DFT results

| Formula | Space group | System | measured | Theory | Remark | Calculated energy band gap [eV] |
|---|---|---|---|---|---|---|
| MgNi5P2 | Immm | - | - | BEEF-vdW | - | 0.00 |
| Ag2Au7Cu | Pm | - | - | HSE06 | - | 0.00 |
| Rb2GeCl3Br | Fmm2, No. 42 | - | - | N12-SX | - | 2.36 |
| Al2Si2P3Br3 | P31m, No. 157 | ultrathin sheet, 2-layer | - | sX-LDA | - | 2.67 |
| Mg2SnSiP4 | I-4, No. 82 | (100) surface plane, thickness t = 14.5 Å | - | HSE06 | - | 1.69 |
| Fr5Br2I3 | C2/m, No. 12 | - | - | SOGGA | - | 3.54 |
| Al3B2As5 | Imm2, No. 44 | (100) surface plane, thickness t = 5.6 Å | - | HSE06 | - | 0.50 |
| ScInZnSe3 | Cmcm, No. 63 | (110) surface plane, thickness t = 3.7 Å | - | r2SCAN | - | 1.46 |
| Pd5Zn | P-62m, No. 189 | (10-10) surface plane, thickness t = 16.3 Å | - | r2SCAN+D3(BJ) | - | 0.00 |
| KNaZnSe2 | C2/c, No. 15 | (001) surface plane, thickness t = 8.1 Å | - | PBEsol | - | 1.92 |
| Hf2Zr3Se10 | C2/m, No. 12 | ultrathin sheet, 2-layer | - | r2SCAN+D3(BJ) | - | 0.78 |
| BaSrIn | - | (110) film, about 14 Å thick, with Na for the outermost Ba | - | HISS | - | 0.00 |
| SrPb2Br6 | C2/m | - | - | TASK | - | 4.14 |
| In2TeSe | P-3m1, No. 164 | - | - | PBEsol+D3(BJ) | - | 0.19 |
| SrAu5Zn | - | film with its surfaces parallel to the (100) planes, thickness ~11 Å, Ag replacing the outermost Au atoms | - | r2SCAN | - | 0.00 |
| LaYN2 | P4/mmm | - | - | TPSSh | - | 0.24 |
| PtTe5 | - | film with its surfaces parallel to the (100) planes, thickness ~10 Å, S replacing the outermost Te atoms | - | HSE06 | - | 0.00 |
| half-Heusler TmPtSb | - | (110) surface plane, thickness t = 4.6 Å | - | r2SCAN | - | 0.00 |
| MgPb2Sn2Se5 | Imm2, No. 44 | (010) surface plane, thickness t = 12.0 Å | - | HSE06 | - | 1.14 |
| TiVO4 | I41md, No. 109 | - | - | HISS | doubtful | 2.93 |
| FeCo2Ni2 | I4mm, No. 107 | (110) surface plane, thickness t = 5.2 Å | - | r2SCAN | - | 0.00 |
| ScAl2 | P6/mmm | (11-20) surface, 8.9 Å film | bulk ScAl2 (C15 (Cu2Mg type), Fd-3m): band gap 0 eV (a metal, no gap) | HSE06 | - | 0.00 |
| V6Ga2C | I4/mmm, No. 139 | - | - | HSE06 | - | 0.00 |
| Sr2AlIn | Cm | - | - | LDA | - | 0.00 |